Computed values

| crystal | symmetry | system | theory | remark | result |
|---|---|---|---|---|---|
| single Au atom adsorbed on the Co(0001) surface at a biaxial tensile strain of 3% | - | - | RPBE | - | distance to the nearest Co atom (at the easiest hop's saddle) 2.54 Å; height above the clean surface's outermost atom (at the easiest hop's saddle) 2.14 Å; Bader charge (at the easiest hop's saddle) -0.36 e; magnitude of its Hirshfeld spin moment (at the easiest hop's saddle) 0.08 μB |
| RuAl (ruthenium aluminide) | Pm-3m | nickel atoms randomly occupying ruthenium lattice sites, 11.8 defects per 100 lattice sites, i.e. 24% of the Ru sublattice | r²SCAN on PBEsol geometries | - | density of states at the Fermi level 0.51 states/(eV atom) |
| Ga2O3 in the amorphous state | - | O atom (bonded to 3 Ga; 3.67 Å from the defect) at an O vacancy (charge +2; the missing O was bonded to 3 Ga; nearest metals Ga at 1.9 Å, Ga at 1.9 Å, Ga at 2.0 Å, Ga at 3.1 Å and Ga at 3.2 Å) | r²SCAN | not checked against measurements; a learned potential made the glass; without the cell's charged background, about 0.2 eV higher per unit of positive charge; with the core hole its sign may differ | initial-state O 1s binding-energy shift (relative to its element's mean in the defect-free film) 0.39 eV; initial-state O 1s binding-energy shift (relative to the same atom without the defect) -0.03 eV |
| amorphous In-Ga-O with In:Ga = 3:1 | - | O atom (bonded to 4 In; 3.46 Å from the defect) at an O vacancy holding one H (charge +1; as H on metal; the missing O was bonded to 4 In; nearest metals In at 1.9 Å, In at 2.3 Å, In at 2.6 Å, In at 2.8 Å and In at 3.3 Å) | r²SCAN | such values missed their lab check; a learned potential made the glass | quadrupole coupling C_Q of ¹⁷O 2.60 MHz; field-gradient asymmetry η 0.23 |
| H/Si(110) (initially one H atop each surface Si) with 7.2 × 10¹⁴ cm⁻² of the H replaced by F | - | recoil ejection of SiF from the surface, single trajectory, recoil energy 8.874 eV, whole SiF group kicked along the outward surface normal, 3 Si–Si bonds to the surface, group's Si atom 1.33 Å below the topmost atom, 1.25 nm² cell, 0 K | r²SCAN molecular dynamics | - | gain in potential energy (at 115.29 fs) 7.34 eV; gain in potential energy (at 155.79 fs) 6.90 eV |
| Al(C2H5)Cl2* → Al(C2H5)Cl* + Cl* step on the (101) face of Al/Cu-terminated θ-CuAl2 | - | - | rev-vdW-DF2 | - | Al-Cl distance in the transition state (breaking bond) 3.12 Å; magnitude of the transition state's imaginary frequency (rigid slab) 60 cm-1; net Bader charge on the adsorbate in the transition state -0.34 e; zero-point correction to the forward barrier -0.01 eV |
| bare wurtzite ZnO(10-10) | - | ordered monolayer of the carboxylic acid C13H23F3O2 (R-COOH → RCOO* + H*, R = 12,12,12-trifluorododecyl, H* on a surface anion), 3.98 molecules per nm², 2 per cell | BEEF-vdW on rev-vdW-DF2 geometries | not checked against measurements | reaction energy per molecule (from the uncoated surface and the gas, negative if favourable) -2.67 eV |
| monoclinic HfO2(-111) hydroxylated to 2.3 bridged and 2.3 terminal OH groups/nm² | - | N atom (bonded to 2 C and Si, and to Hf of the surface) of intact adsorbed SiH2(NMe2)2, surface coverage 0.76 nm⁻² | HSE06 ΔSCF on r²SCAN+rVV10 geometries | not checked against measurements; a bond of the surface opens | core-level N 1s binding-energy shift (relative to N bonded to 2 C and Si in gaseous SiH2(NMe2)2) -0.13 eV |
| an O vacancy with added F near the interface of amorphous SiO2 on monolayer MoS2 | - | 1.8 Å into the amorphous SiO2 from interface 1 | HSE06+D3(BJ) | one site in one model | net spin moment (charge state -1) 0.00 μB; length of the F atom's shortest bond, to Si (charge state -1) 1.572 Å; intrinsic atomic orbital (IAO) charge of the F atom (charge state -1) -0.54 e; largest Hirshfeld spin of one atom, on Si (charge state -1) -0.14 μB |
| amorphous InGaZnO_x (In/Ga/Zn molar ratio 2/3/1) | - | O atom (bonded to 2 In and 1 Ga at 1.87 to 2.11 Å), quenched, defect-free, sample ID 6 | HSE06 on r²SCAN geometries | such values missed their lab check; a learned potential made the glass | quadrupole coupling C_Q of ¹⁷O 4.67 MHz |
| amorphous Ga-Zn oxide (Ga:Zn = 2:1) | - | Ga atom (bonded to 5 O; 3.95 Å from the defect) at an O vacancy (charge 0; the missing O was bonded to 2 Ga and 1 Zn; nearest metals Ga at 1.5 Å, Ga at 1.6 Å, Zn at 1.6 Å, Zn at 3.7 Å and Ga at 3.8 Å) | LAK on r²SCAN geometries | such values missed their lab check; a learned potential made the glass | quadrupole coupling C_Q of ⁷¹Ga -20.0 MHz |
| nitrogen vacancy near the interface of (1-100)-oriented GaN with SiO2 | - | interface 1, 6.2 Å into GaN, 4×Ga coordination | r²SCAN | one site in one model; shallow levels aren't counted | stable charge with the Fermi level at the VBM of GaN 1 e; stable charge with the Fermi level at the CBM of GaN 0.00 e |
| TiN (titanium nitride) | Fm-3m | decohesion at a (100) layer of hafnium atoms substituting for titanium, 2.79 Hf/nm² (1 per 4 in-plane primitive cells), charge-neutral cell, cleavage between planes 2.12 Å apart, Ti and N outermost on both faces, Hf on the relaxed post-cleavage surface | r²SCAN | - | Bader charge of Hf 2.13 e; shortest Hf-N distance 2.089 Å; height of Hf above the outermost host atom -0.07 Å |
| ZnF2(110) | - | ligand transfer F* + AlCl(CH3)2 → CH3* + AlFCl(CH3), which hands CH3 to a top Zn atom (originally bonded to 5 F; already with 1 CH3 in place of as many F), 1.65 nm² cell | HSE06-D3(BJ)//r²SCAN+rVV10 | not checked against measurements | adsorption energy before reaction (negative if bound) -2.15 eV; reaction energy (from the separated reactants to the adsorbed products, before desorption) -1.18 eV |
| 3C-SiC (F-43m) with Zn on 3.12% of the C sites (1.5×10²¹ cm⁻³) | - | periodic array of neutral dopants, at the undoped r2SCAN lattice, no spin-orbit coupling | HSE06 on r²SCAN geometries | not checked against measurements | theoretical band gap of the undoped host 2.223 eV |
| polar orthorhombic (Pca21) HfO2 with Ba on 3.12% of the cation sites and Nb on 6.25% of the cation sites | - | stress-free, one quasi-random Hf29Nb2BaO64 cell, uniform polarization reversal with oxygen crossing the cation planes, through Pbcm | r²SCAN+rVV10 | not checked against measurements | switching barrier 143.4 meV per formula unit; energy of the reversed state relative to the start, with the dopants left in place -1.2 meV per formula unit; spontaneous polarization (half the charge switched along c) 67.1 μC/cm² |
| clean h-La2O3(0001) surface | - | ordered monolayer of C6H6O (R-OH → RO* + H*, R = phenyl, H* on a surface anion), Γ = 4.99 molecules nm⁻², 2/cell | BEEF-vdW on rev-vdW-DF2 geometries | this kind of calculation missed its lab check; such changes were mostly too negative; includes a rearrangement of the surface | change in work function on coating (the step in the vacuum level, with no band bending) -0.18 eV |
| bare Ir(111) | - | In atom (bonded to 3 Cl, and to Ir of the surface) of intact adsorbed InCl3, coverage 0.98 per nm² | r²SCAN+rVV10 | at best metastable, as a reacted form is lower | shortest bond length In-Cl 2.31 Å; longest bond length In-Cl 2.62 Å; bond length In-Ir (to the surface) 2.57 Å; height above the adsorbate-free surface's top heavy atom 2.6 Å |
| monoclinic zirconia | - | Al–Al complex (Al_Zr–Al_Zr), charge -2, atom: Al with 6 O at 1.87 to 2.26 Å, part of the defect | PBEsol ΔSCF on r²SCAN geometries | such values missed their lab check, which had only other elements | core-level Al 2p binding-energy shift (relative to Al on Zr's site at charge -1) -0.38 eV |
| Hf2Si2O5N2 in the amorphous state | - | reaction Si-N + HBr → Si-Br + H-N of one molecule with one Si-N bond, at one 1.75 Å bond picked for a low transition state and as typical, with the attacked Si bonded to 2 O and 2 N, and the leaving N to 3 Si at angles of 110° and 120° to the bond | rev-vdW-DF2 on r²SCAN+rVV10 geometries | not checked against measurements; a learned potential made the glass; other bonds change too; the search is unsure in glasses with a metal | energy of the molecule beside the bond before it reacts (relative to the free gas and the empty glass) 1.51 eV |
| sapphire (alumina) | - | C–Hf complex (C_O–Hf_Al), charge 0, spin 1/2, about C1 symmetry, nucleus: O with 3 Al at 1.84 to 1.99 Å and 1 Hf at 2.06 Å, 4.05 Å from the atom with the most spin | HSE | - | principal ¹⁷O hyperfine value (smallest in size) -11.3 MHz; principal ¹⁷O hyperfine value (middle in size) -11.5 MHz; principal ¹⁷O hyperfine value (largest in size) -24.4 MHz; core-polarization part of the isotropic ¹⁷O hyperfine coupling 3.31 MHz |
| Cl atom loss from gaseous SbCl2(NiPr2) to form SbCl(NiPr2) | - | - | PBE0-D3(BJ)//ωB97X-D3(BJ) | not checked against measurements | bond dissociation energy at 0 K 3.50 eV |
| (101) surface of α-cristobalite SiO2 with 4.9 Q³ silanols/nm² | - | band of the O-H stretch of hydrogen-bonded OH bonded to Si (the lower in wavenumber of 2 such; one mode per cell) at the reacting site after the step Al-O-H* + Hf(NMe2)4 → Al-O-Hf(NMe2)3* + HNMe2 (earlier: AlMe3 monomer binds at O-H and loses Me as CH4, then H2O replaces the grafted group's Me with OH, releasing CH4 (twice)), lateral cell size 1.6 nm² | r²SCAN+rVV10 | such values missed their lab check in r2SCAN+rVV10; the product may have lower forms | harmonic wavenumber 2020 cm-1; harmonic wavenumber with D in place of H 1507 cm-1 |
| CHOH adsorbed on Mo(321) precovered with 9.0 CO per nm² | - | 1.11 nm² cell | RPBE//rev-vdW-DF2 | the same calculation in rev-vdW-DF2 missed its lab check on clean surfaces; the layer rearranges into a higher form than its reference, and a lower one may exist; the layer has a lower arrangement that the search missed; the search may have missed a lower arrangement of the layer | formation energy (against CH4(g), H2O(g) and H2(g)) 2.24 eV; change in adsorption energy from the clean surface (positive if weaker) 0.50 eV |
| gas-phase ligand exchange AlH(CH3)2 + Si(CH3)3(N(CH3)2) → Al(N(CH3)2)(CH3)2 + SiH(CH3)3 | - | - | transition-state theory with Eckart tunneling on ωB97M-V//ωB97X-D3(BJ) | not checked against measurements; overstated, as the saddle lies below the reactants | log10 of the rate constant in cm³ molecule⁻¹ s⁻¹ (100 °C, high-pressure limit) -16.0; log10 of the rate constant in cm³ molecule⁻¹ s⁻¹ (200 °C, high-pressure limit) -16.2; log10 of the rate constant in cm³ molecule⁻¹ s⁻¹ (300 °C, high-pressure limit) -16.2; log10 of the rate constant in cm³ molecule⁻¹ s⁻¹ (400 °C, high-pressure limit) -16.2 |
| 4H-SiC | P63mc | Al on Si's site next to Al on Si's site, on the quasi-cubic site of Si and the quasi-cubic site of Si, net spin 2 μB at charge 0 and 1 μB at charge -1, in a metastable form at charge -1 | r²SCAN | the spin is unsure; a lower electronic state was found; such values missed their lab check | relaxation energy (charge 0, from the geometry of charge -1) 0.10 eV; Huang Rhys factor (charge 0, from the geometry of charge -1) 0.96; effective phonon energy (charge 0, along the 0/-1 configuration coordinate) 51 meV; relaxation energy (charge -1, from the geometry of charge 0) 0.10 eV; Huang Rhys factor (charge -1, from the geometry of charge 0) 0.98; effective phonon energy (charge -1, along the 0/-1 configuration coordinate) 55 meV |
| initially bare cubic TaN(100), then modified (N replaced by O: 5.2 per nm²) | - | recoil ejection of N from the surface, one trajectory with 11.41 eV imparted along the outward normal to N lying 2.38 Å below the uppermost atom and held to the surface by 4 N-Ta bonds, 0.77 nm² surface cell at 0 K | r²SCAN molecular dynamics | - | force pulling the N back (at 54.76 fs) 0.28 eV/Å; force pulling the N back (at 70.9 fs) 0.14 eV/Å; force pulling the N back (at 85.61 fs) 0.03 eV/Å; force pulling the N back (at 102.33 fs) 0.04 eV/Å |
| CuI (copper(I) iodide) | F-43m | under (111)[-1-12] shear, all other stress components relaxed | r²SCAN | - | volume change (at 1.4% shear strain) 0.0 %; volume change (at 3.5% shear strain) 0.0 %; volume change (at 7% shear strain) -0.1 %; volume change (at 10.5% shear strain) -0.2 %; volume change (at 14% shear strain) -0.3 %; volume change (at 17.5% shear strain) -0.4 % |
| ZrB2 (zirconium diboride) | P6/mmm | Be replacing B (Be_B), chemical-potential range limited by precipitation of the pure elements or by vacancies forming spontaneously, without other compounds as competing phases | r²SCAN | not checked against measurements; may not be converged with the cell's size | solution energy (Zr-rich, Be from bulk Be) -0.75 eV; solution energy (B-rich, Be from bulk Be) 0.85 eV |
| Rh(C2H4)2(acac)* on Rh(111) with 5.1 pre-adsorbed C2H5* per nm² | - | 1.57 nm² cell, acac: acetylacetonate | RPBE//rev-vdW-DF2 | the same calculation in rev-vdW-DF2 missed its lab check on clean surfaces | adsorption energy (negative if bound) 0.39 eV |
| Ga–O bond cleavage in GaF2(H2O)-OGa(OH)2(H2O) (a cluster model of Ga2O3) by HF together with H3O⁺ in aqueous solution | - | via initial addition of the incoming ligand to the metal, 1 M etchant as a preformed complex, 3 added explicit waters | PBE0-D3(BJ)/SMD//B3LYP-D4 | this method missed its lab check; the change with temperature is unreliable; the metal has fewer neighbors than in many solids, so may react far more easily than its film; the metal may hold too few waters; ωB97M-V's barriers on metals are below measured ones; forms with a further bridge, which can be much lower, were left out | log10 of the Eyring rate per bond in s⁻¹ (80 °C, 1 mol/L of preassociated etchant) 6.5 |
| Ca-Nb codoped zincblende GaN with 8.33% and 4.17% of the cations replaced, respectively | - | zero pressure, one Ga42Ca4Nb2N48 SQS | HSE06 on r²SCAN+rVV10 geometries | not checked against measurements | highest filled level relative to the wurtzite phase's (aligned at the anions) 0.34 eV; lowest empty level relative to the wurtzite phase's (aligned at the anions) -0.21 eV |